Simulation summary

compound & symmetry & theory & result \\
\hline
Ba3Ge2 & No. 127 & r2SCAN & worst-axis resistivity scaling figure of merit ρ0 × λ 57.3 ×10⁻¹⁶ Ω m² \\
Y3InO & No. 2 & r2SCAN+rVV10 & worst-axis resistivity scaling figure of merit ρ0 × λ 107 ×10⁻¹⁶ Ω m² \\
Sr3N & No. 193 & r2SCAN+rVV10 & worst-axis resistivity scaling figure of merit ρ0 × λ 45.1 ×10⁻¹⁶ Ω m² \\
Sr2YAg & P4mm & r2SCAN & worst-axis resistivity scaling figure of merit ρ0 × λ 678 ×10⁻¹⁶ Ω m² \\
Ba8N2S & No. 12 & r2SCAN+rVV10 & worst-axis resistivity scaling figure of merit ρ0 × λ 950 ×10⁻¹⁶ Ω m² \\
Sr4RhSn & No. 15 & r2SCAN & worst-axis resistivity scaling figure of merit ρ0 × λ 164 ×10⁻¹⁶ Ω m² \\
Ti5CrMn4 & No. 123 & r2SCAN & worst-axis resistivity scaling figure of merit ρ0 × λ 33.3 ×10⁻¹⁶ Ω m²; spin polarization of the current -24 % \\
Y2ZrNi2 & No. 71 & r2SCAN & worst-axis resistivity scaling figure of merit ρ0 × λ 25.6 ×10⁻¹⁶ Ω m² \\
Y3PdSi2 & No. 62 & r2SCAN & worst-axis resistivity scaling figure of merit ρ0 × λ 96.0 ×10⁻¹⁶ Ω m² \\
Pr3RuCl3 & No. 62 & r2SCAN+rVV10 & worst-axis resistivity scaling figure of merit ρ0 × λ 315 ×10⁻¹⁶ Ω m² \\
Sr2Ga & No. 12 & r2SCAN & worst-axis resistivity scaling figure of merit ρ0 × λ 82.3 ×10⁻¹⁶ Ω m² \\
La2ZnAl2 & No. 12 & r2SCAN & worst-axis resistivity scaling figure of merit ρ0 × λ 42.5 ×10⁻¹⁶ Ω m² \\
Y4N2S & No. 12 & r2SCAN & worst-axis resistivity scaling figure of merit ρ0 × λ 56.9 ×10⁻¹⁶ Ω m² \\
Sr2Zn & I4/mmm & r2SCAN & worst-axis resistivity scaling figure of merit ρ0 × λ 37.6 ×10⁻¹⁶ Ω m² \\
SrLaZn & No. 107 & r2SCAN & worst-axis resistivity scaling figure of merit ρ0 × λ 230 ×10⁻¹⁶ Ω m² \\
Ba3Ag2 & No. 148 & r2SCAN & worst-axis resistivity scaling figure of merit ρ0 × λ 41.9 ×10⁻¹⁶ Ω m²; spin polarization of the current 5 % \\
BaScPt & P4/nmm & r2SCAN+rVV10 & worst-axis resistivity scaling figure of merit ρ0 × λ 104 ×10⁻¹⁶ Ω m² \\
BaSrAu & No. 12 & r2SCAN+rVV10 & worst-axis resistivity scaling figure of merit ρ0 × λ 133 ×10⁻¹⁶ Ω m² \\
CrNi3Rh2 & C2/m & r2SCAN & worst-axis resistivity scaling figure of merit ρ0 × λ 20.6 ×10⁻¹⁶ Ω m²; spin polarization of the current 14 % \\
ordered Hf2.5Ti0.5Fe2 & No. 123 & r2SCAN & worst-axis resistivity scaling figure of merit ρ0 × λ 79.8 ×10⁻¹⁶ Ω m²; spin polarization of the current 1 % \\
SrCa5 & No. 8 & r2SCAN & worst-axis resistivity scaling figure of merit ρ0 × λ 126 ×10⁻¹⁶ Ω m²; spin polarization of the current -58 % \\
ordered BaIrSn0.5Si0.5 & No. 99 & r2SCAN+rVV10 & worst-axis resistivity scaling figure of merit ρ0 × λ 91.7 ×10⁻¹⁶ Ω m² \\
Sc3RhN & No. 63 & r2SCAN & worst-axis resistivity scaling figure of merit ρ0 × λ 67.9 ×10⁻¹⁶ Ω m² \\
La4IrZn3 & P4/mmm & r2SCAN & worst-axis resistivity scaling figure of merit ρ0 × λ 24.1 ×10⁻¹⁶ Ω m² \\
Ba2Sr4Ca3 & No. 12 & r2SCAN & worst-axis resistivity scaling figure of merit ρ0 × λ 447 ×10⁻¹⁶ Ω m²; spin polarization of the current -59 % \\
SrCaZn & No. 107 & r2SCAN & worst-axis resistivity scaling figure of merit ρ0 × λ 26.3 ×10⁻¹⁶ Ω m²; spin polarization of the current 4 % \\
Zr4PtSi & P4/mcc & r2SCAN & worst-axis resistivity scaling figure of merit ρ0 × λ 36.7 ×10⁻¹⁶ Ω m² \\
Ca5Al & C2/m & r2SCAN & worst-axis resistivity scaling figure of merit ρ0 × λ 46.9 ×10⁻¹⁶ Ω m² \\
BaLa2Ru & R-3m & r2SCAN & worst-axis resistivity scaling figure of merit ρ0 × λ 46.3 ×10⁻¹⁶ Ω m² \\
Ba4Zn3Ga2 & C2/m & r2SCAN & worst-axis resistivity scaling figure of merit ρ0 × λ 88.9 ×10⁻¹⁶ Ω m² \\
La5PdCu2 & No. 140 & r2SCAN & worst-axis resistivity scaling figure of merit ρ0 × λ 41.3 ×10⁻¹⁶ Ω m² \\
LaY2Al & No. 71 & r2SCAN & worst-axis resistivity scaling figure of merit ρ0 × λ 28.2 ×10⁻¹⁶ Ω m² \\